Calculated properties

## unsupported (001) nanosheet comprising 3 cationic layers of orthorhombic Pca21-HfO2, polar along c, 1×2 lateral cell, O²⁻ excess on the positive face and equal deficit on the negative face, each 1 per 52 Å²
LDA on r²SCAN+rVV10 geometries results
remark: not checked against measurements; it may have no barrier to the lower form; only metastable
E_surf (mean of both faces): 2.24 J m-2
energy measured from that of the bulk P21/c monoclinic structure: 1267.9 meV per cation
(E − E_bare)/N for N charge pairs placed on the film's surfaces: -2.053 eV
ΔE_vac (P+ surface minus P− surface): 0.69 eV

## freestanding ZrO2 membrane with (001) faces and 6 cation layers, derived from the centrosymmetric Pbcn polymorph, reference cell for hkl: 5.0 × 5.6 × 5.2 Å, adsorbate loading per face: 1 H2O per 28 Å²
HSE06 on r²SCAN+rVV10 geometries results
remark: the same calculation in r2SCAN+rVV10 missed its lab check; the Pbcn crystal isn't quite a minimum; it may have no barrier to the lower form; only metastable
E_surf (mean of both faces, relative to the crystal and free H2O at 0 K): 0.80 J m-2

## CoSi2 (cobalt silicide), (3 3 1) surface, fluorite structure, unreconstructed, stoichiometric, vicinal to (111), terraces terminated by a complete Si-Co-Si trilayer, most stable edge termination in PBEsol at mid-range chemical potentials, lowest-coordinated atom 6-fold Co
RPBE on rescaled PBEsol geometries results
remark: not checked against measurements
E_surf: 1.50 J m-2

## substrate-free Hf0.5Zr0.5O2 film 2 cation layers thick, cut parallel to the (111) plane of the monoclinic P21/c crystal, alternating Hf/Zr layers, coverage of 4 H2O per 49 Å² surface cell on each side
one-shot HSE06 on r²SCAN+rVV10 orbitals and geometries results
remark: the same calculation in r2SCAN+rVV10 missed its lab check
E_surf (mean of both faces, relative to the crystal and free H2O at 0 K): -0.07 J m-2
E_ads per H2O on the clean slab (negative if exothermic): -1.025 eV

## freestanding (001)-oriented film of TiO2 in the α-PbO2 structure (Pbcn, 6 cation layers thick), Miller indices referred to a 4.5 × 5.5 × 4.9 Å cell, clean surface
r²SCAN on r²SCAN+rVV10 geometries results
remark: not checked against measurements
E_surf (mean of both faces): 1.31 J m-2
absolute value of the vacuum-level discontinuity across the film: 0.00 eV

## (10-10) slab in vacuum with 5 cation layers cleaved from bulk wurtzite AlN (space group P6_3mc), adsorbate-free
r²SCAN on r²SCAN+rVV10 geometries results
remark: not checked against measurements
E_surf (mean of both faces): 2.44 J m-2
energy relative to bulk wurtzite (P63mc): 469.2 meV per cation
absolute value of the vacuum-level discontinuity across the film: 0.00 eV

## a free-standing (0001) film of 5 cation layers cut from α (corundum, R-3c) Ga2O3, indexed on a 5.0 × 5.0 × 13.4 Å cell, bare
r²SCAN+rVV10 results
remark: not checked against measurements
E_surf (mean of both faces): 1.50 J m-2
energy relative to the bulk β (C2/m) phase: 403.8 meV per cation
energy of the crystal that it was cut from relative to the bulk β (C2/m) phase: -1.3 meV per cation
absolute value of the vacuum-level discontinuity across the film: 0.00 eV

## NiAl intermetallic in No. 221, (3 2 0) surface, miscut from (110), not reconstructed, second most favorable edge in PBEsol at the middle of the chemical potential range, most undercoordinated atom Ni with 8 neighbors, 0.5 Al atoms per period short of the bulk-plus-terrace count
DFT (PBEsol) results
remark: not checked against measurements
E_surf (chemical potentials midway between the pure elements' limits): 2.28 J m-2

## Rh2Si (rhodium silicide) in No. 62, (1 0 2) surface, outer planes as cut: Rh/Rh/Rh/Rh at depths of 0.0/0.5/0.9/1.1 Å, axes: 5.5 × 3.9 × 7.4 Å
optB88-vdW//rev-vdW-DF2 results
remark: not checked against measurements
E_surf (at mid-range chemical potentials): 2.95 J m-2

## freestanding (100)-oriented film of rocksalt ZnO (Fm-3m, 5 cation layers thick), adsorbate-free
HSE06 on r²SCAN+rVV10 geometries results
remark: not checked against measurements
E_surf (mean of both faces): 0.65 J m-2
energy relative to bulk wurtzite (P63mc): 413.5 meV per cation
energy of the crystal that it was cut from relative to the bulk wurtzite (P63mc) phase: 265.5 meV per cation
absolute value of the vacuum-level discontinuity across the film: 0.01 eV

## Rh in No. 225, (2 1 1) surface
rev-vdW-DF2 results
remark: not checked against measurements
E_surf: 2.75 J m-2

## a free-standing (110) film of 4 cation layers cut from rutile (P42/mnm) SnO2, 2×1 cell, with 2 HCl taken up on each face per 43 Å² cell
LDA on r²SCAN+rVV10 geometries results
remark: not checked against measurements
E_surf (mean of both faces, relative to the crystal and free HCl at 0 K): -0.39 J m-2
energy relative to bulk rutile (P42/mnm) and isolated HCl at 0 K: -129.9 meV per cation
E_ads per HCl on the clean slab (negative if exothermic): -2.325 eV